{"compound": "RbMgMnCl5", "space_group": "C2/c", "method": "r2SCAN+U+rVV10", "largest sphere-integrated spin magnetic moment [Bohr magnetons]": 4.34}
{"compound": "Ir2TiZrLa", "space_group": "I-4m2", "method": "r²SCAN", "cell volume per atom [Å3/atom]": 21.5}
{"compound": "Cd3Hg3P2Cl6", "space_group": "P-3m1", "method": "r2SCAN+rVV10", "E_f [eV per atom]": -0.90}
{"compound": "EuLaNaF6", "space_group": "P3", "method": "r2SCAN + SOC", "spin-only magnetisation [T]": 0.64}